boundary diffusion of N along the Σ5 (001) TGB in face-centered cubic Rh
functional: r2SCAN
remark: this method missed its lab check
sum of migration energy along [310] and any defect formation energy: 1.18 eV
sum of migration energy along [-130] and any defect formation energy: 1.03 eV
activation energy in the easiest direction minus the bulk value: -0.20 eV
Q_gb − Q_v + E_seg (minimum over directions, E_seg < 0 for segregation): -1.23 eV